Calculated properties

crystal	symmetry	theory	result
NiCuSn2	Pmma	r2SCAN meta-GGA	imaginary dielectric function ε2 (interband only) at 0.5 eV 121; imaginary dielectric function ε2 (interband only) at 0.75 eV 76; imaginary dielectric function ε2 (interband only) at 1 eV 40; imaginary dielectric function ε2 (interband only) at 1.25 eV 28; imaginary dielectric function ε2 (interband only) at 1.5 eV 21; imaginary dielectric function ε2 (interband only) at 2 eV 16
Ta5S8	C2/m	r2SCAN+rVV10	electron occupation of the 5d subshell per tantalum atom 4.0; electron occupation of the 3p subshell per sulfur atom 4.4; DOS-weighted average of E − EF over occupied S 3p states -4.32 eV
Gd4Si3S12	P21/c	r2SCAN meta-GGA	b-axis hole mass mh,b 1.7 m₀; hole effective mass along the a axis 3.1 m₀; effective mass of holes along c* 27 m₀
ScTiP	P4/nmm	r2SCAN meta-GGA	reflectance at 450 nm 40 %; reflectance at 550 nm 45 %; reflectance at 633 nm 42 %; reflectance at 650 nm 41 %
BaPdAg2	Cmcm	r2SCAN meta-GGA	electron occupation of the 5p subshell per barium atom 6.0; DOS-weighted average of E − EF over occupied Ba 5p states -13.90 eV; electron occupation of the 4d subshell per palladium atom 9.6; DOS-weighted average of E − EF over occupied Pd 4d states -2.43 eV; electron occupation of the 4d subshell per silver atom 9.9; DOS-weighted average of E − EF over occupied Ag 4d states -4.66 eV
Mg2MnAl3S8	R-3m	r2SCAN meta-GGA	ΔHf -1.3 eV/atom
Ag2Bi2S3Cl2	P-1	r2SCAN shifted to the HSE06 gap	refractive index n along b* at 589 nm 2.71; refractive index along the c axis at 589 nm 2.84; n (E ∥ a, λ = 589 nm) 2.92
Y2CoAu	P4/mmm	r2SCAN meta-GGA	wavelength of the reflectance dip 420 nm; reflectivity at the dip wavelength 38 %
Rh2Zn2Ga	P4/mbm	r2SCAN meta-GGA	CIELAB lightness L* 75; CIELAB red-green coordinate a* 1; CIE 1976 b* coordinate 4; colour coordinate C* (CIELAB) 4
SmTe2	P4/nmm	r2SCAN+rVV10	wavelength of the reflectance dip 570 nm; reflectivity at the dip wavelength 25 %
Ag2Cr2VS6	C2/m	r2SCAN meta-GGA	electron occupation of the 3p subshell per sulfur atom 4.7; occupied S 3p band center relative to the valence band maximum -3.09 eV
Sr2Pt4In3Bi	P-4m2	r2SCAN meta-GGA	first-neighbor distance r(Pt–In) 2.64 Å; first-neighbor distance r(Pt–Bi) 2.76 Å; first-neighbor distance r(Sr–Pt) 3.42 Å